Within DFT (r2SCAN), fluorine at the oxygen position neighboring an interstitial hydrogen atom (F_O–H_i) in bromellite (beryllium monoxide) (remark: some electrons of F_O–H_i(-4) may be the host's own; F_O–H_i(-4) may not be converged) is found to have a transition level above valence band (-2/-4) of 8.35 eV.

An interstitial hydrogen atom (H_i) in Sr2ZnP2 (space group Cmc2_1) was studied in r2SCAN+rVV10 with HSE06 band edges, where its transition level above valence band (+1/-1) equals 0.79 eV and its transition level below conduction band (+1/-1) equals 0.76 eV.

Within DFT (r2SCAN), the (100) surface of Sc2Mg2AgAu2Zn (space group P-4m2) (ending in ScMgAgAu over ScMgAuZn and, on the other side, ending in ScMgAuZn over ScMgAgAu) is found to have a mean surface energy of 1.18 J/m² and a mean tensile surface stress averaged over directions of 1.0 N/m.

Within DD-RSH-CAM, sulfur at the carbon position (S_C) in tetraboron carbide (space group Cm) (site 2a: 0.2 0 0.99) is found to have a transition level above valence band (+2/0) of 1.96 eV, a transition level below conduction band (+2/0) of 2.06 eV, a transition level above valence band (0/-1) of 3.19 eV, a transition level below conduction band (0/-1) of 0.84 eV, a transition level above valence band (-1/-2) of 3.39 eV and a transition level below conduction band (-1/-2) of 0.63 eV.

Within r2SCAN with HSE06 band edges, N on O's site in Cs5BiMo4O16 (space group C2/c) (site 8f at 0.19 0.37 0.26) is found to have a unpaired electrons (charge +2) of 1, a unpaired electrons (charge +1) of 0.00, a unpaired electrons (charge 0) of 1 and a unpaired electrons (charge -1) of 0.00.

Within r2SCAN with HSE06 band edges, Cu vacancy in CuNbO3 (space group C2/m) (site 4g at 0 0.15 0) (remark: further charges may be stable) is found to have a zero phonon line (electron capture at charge 0) of 1.70 eV, a relaxation energy (electron capture at charge 0) of 0.36 eV, a mean phonon energy (electron capture at charge 0) of 62 meV, a lower bound on the Huang Rhys factor (electron capture at charge 0) of 5.8, a classical barrier to nonradiative capture (electron capture at charge 0) of 1.26 eV and an emission peak if radiative (electron capture at charge 0) of 1.34 eV.

The (101) surface of FeAl3 (space group P42/mnm) (ending in Fe over Al and, on the other side, ending in Al over Al and Al) was studied in DFT (r2SCAN), where its mean surface energy equals 2.04 J/m² and its mean tensile surface stress averaged over directions equals 2.2 N/m.

The (001) facet of Cu2HgIn2S5 (space group Cm) (top layer S, then Cu) was studied in DFT (r2SCAN), where its work function equals 5.78 eV.

Magnesium at the copper position (Mg_Cu) in Cu2HgSiTeS3 (space group Cm) (in the growth limit that most favours this defect) was studied in r2SCAN with HSE06 band edges, where its formation energy with Fermi level at valence band top (charge +1) equals -0.03 eV, its formation energy with Fermi level at valence band top (charge 0) equals 1.17 eV and its formation energy with Fermi level at valence band top (charge -1) equals 2.53 eV.

Fluorine at the sulfur position (F_S) in Mg2Cd3TeS4 (space group I-4m2) (Wyckoff position 4f (0, 0.5, 0.64), growth conditions most favorable for the defect) was studied in r2SCAN+rVV10 with HSE06 band edges, where its formation energy with Fermi level at valence band top (charge +1) equals 0.59 eV, its formation energy with Fermi level at valence band top (charge 0) equals 2.25 eV and its formation energy with Fermi level at valence band top (charge -1) equals 3.08 eV.

The (0001) surface of Mg3Rh4Sb (space group R-3m) (ending in half a plane of Rh over Mg) was studied in DFT (r2SCAN), where its work function equals 4.10 eV.

A native oxygen interstitial (O_i) in Cd3O2S (space group Cc) was studied in r2SCAN with HSE06 band edges, where its transition level above valence band (+2/+1) equals 0.16 eV, its transition level below conduction band (+2/+1) equals 0.98 eV, its transition level above valence band (+1/0) equals 0.67 eV and its transition level below conduction band (+1/0) equals 0.47 eV.

Within r2SCAN+rVV10, CmBr4 (space group P-1) is found to have a layer electron affinity of 5.01 eV, a layer thickness between outermost nuclei of 4.02 Å, a layer spacing in the crystal of 6.68 Å and a shortest contact between layers of 3.74 Å.

Within DFT (r2SCAN), the (100) surface of α-NbO2 (space group I41/a) (ending in O over O and Nb) is found to have a work function of 3.84 eV.

The (311) facet of rock-salt silver monofluoride (space group Fm-3m) (top layer half a plane of F, then Ag) was studied in DFT (r2SCAN), where its tensile surface stress averaged over directions equals 0.3 N/m.

Tantalum at the tungsten position (Ta_W) in silver pyrotungstate (space group P-1) (Wyckoff position 2i (0.23, 0.79, 0.05)) was studied in DD-RSH-CAM (remark: further charges may be stable), where its transition level above valence band (+1/0) equals 0.95 eV, its transition level below conduction band (+1/0) equals 3.03 eV, its transition level above valence band (0/-1) equals 1.06 eV and its transition level below conduction band (0/-1) equals 2.92 eV.